BaCu2Sb2 (P4/nmm), r2SCAN-relaxed structure by r²SCAN with spin–orbit coupling + Boltzmann transport with a constant relaxation time (remark: the same calculation in r2SCAN missed its lab check on Hall coefficients for a constant mean free path; so anisotropic that a polycrystal's value can lie far from the mean) => initial slope dρ_H/dB of the ordinary Hall resistivity for B ∥ a at 295 K (negative if electron-like) 5.56 ×10⁻¹⁰ m³/C, ordinary Hall coefficient R0 in the low-field limit (T = 295 K, H ∥ c, negative for electrons) 1.62 ×10⁻¹⁰ m³/C, ordinary Hall coefficient R0 in the weak-field limit at 295 K, averaged over directions (negative for electron-like carriers) 4.25 ×10⁻¹⁰ m³/C
Ni(CH2CHCH2)2* + H* → Ni(CH2CHCH2)* + CH3CHCH2* over the Ni-terminated δ-Ni2Si (100) surface (cell axes b < a < c) by rev-vdW-DF2 (remark: this method missed its lab check; the barrier may be far too high, as the path may not begin at the reactant's lowest pose) => activation barrier with respect to the separately adsorbed reactants 0.62 eV
Al in place of one Rh atom 2.3 Å below the Al/Rh-terminated RhAl(110) surface by rev-vdW-DF2 (remark: this method missed its lab check on pure metals) => substitutional energy of Al at the Rh site (μ_Al and μ_Rh from the pure solids) 1.83 eV
Si_Se point defect in suspended monolayer InSe by dielectric-dependent range-separated hybrid r²SCAN (remark: such values missed their lab check) => (1+/0) donor level above the valence band 0.74 eV, (1+/0) donor level below the conduction band 2.44 eV, ε(+1/0) − E_vac -6.21 eV, (0/1-) acceptor level above the valence band 2.13 eV, (0/1-) acceptor level below the conduction band 1.05 eV, ε(0/-1) − E_vac -4.81 eV
gas-phase reaction Ti(OEt)4 + NH3 → Ti(NH2)(OEt)3 + EtOH by transition-state theory on PBE0-D3(BJ) (remark: not checked against measurements; the saddle lies below the separated products; the barrier from the reactants' complex may be much higher) => common logarithm of the pseudo-unimolecular rate constant in s⁻¹ at 200 °C with the co-reactant at 100 Pa -3.8, common logarithm of the pseudo-unimolecular rate constant in s⁻¹ at 300 °C with the co-reactant at 100 Pa -2.8, common logarithm of the pseudo-unimolecular rate constant in s⁻¹ at 400 °C with the co-reactant at 100 Pa -2.0
[Sr(C4H4O6)(H2O)7] in water, capped square antiprismatic, singlet, ligand bound by 2 carboxyl O, protonated at alcohol O ×2; ligand, in any protonation state: L-tartrate by ωB97M-V/SMD//B3LYP-D4 with no outer waters => highest occupied MO energy -9.645 eV, lowest virtual orbital energy εL (possibly a diffuse state) 0.413 eV, continuum solvation energy -321.8 kJ/mol, dipole moment μ 27.08 D
a 6-atom Re cluster on monolayer WSe2, lowest flat-lying form by r²SCAN+rVV10 => shortest Re-Re distance in the cluster 2.26 angstrom, d_min to surface Se 2.44 angstrom, Bader charge transfer from the cluster to the support (positive when the cluster loses electrons) 0.78 e, total Hirshfeld spin moment of the cluster 2.4 μB, metal–support adhesion energy of the whole cluster, with the free cluster held in its adsorbed shape (positive if bound) 3.94 eV
wurtzite GaN (P63mc), As on N's site next to F on N's site, charge +2, atom: F with 4 Ga at 2.14 to 2.28 Å, part of the defect by r2SCAN => QTAIM atomic charge of F in the ground state -0.83 e